formula, space group, case, functional, result
OII-HfO₂, -, "(0 1 0) face, 6.6 Å film", PBEsol, γ_surf 1.0 J/m²
ZrP2O6F2, P-3m1, -, rev-vdW-DF2, volume per atom 14 Å^3/atom